Q: What does HSE06 give for Ca2PtNiN (P4/mmm)?
A: The density of states within about 0.4 eV of the Fermi level is 0.292 states/eV per atom.

Q: What does HSE06 give for La4Pt4MgCd (C2/m)?
A: The density of states within about 0.4 eV of the Fermi level is 0.497 states/eV per atom and the highest zone-centre vibration of the computed cell is 268.9 cm⁻¹.

Task: estimate the LDA result for WCo3 (I4/mmm).
Answer: density of states within about 0.4 eV of the Fermi level 1.214 states/eV per atom, spin polarisation near the Fermi level -10.57 % and largest spin moment on one atom 0.570 μB

Q: What does GGA-PBEsol give for VHfWC3 (P-3m1)?
A: The density of states within about 0.4 eV of the Fermi level is 0.396 states/eV per atom, the shear modulus (Hill average) is 215.1 GPa, the Young's modulus (Hill average) is 525.7 GPa, the elastic constant C11 is 585.3 GPa, the elastic constant C12 is 163.9 GPa and the elastic constant C13 is 193.6 GPa.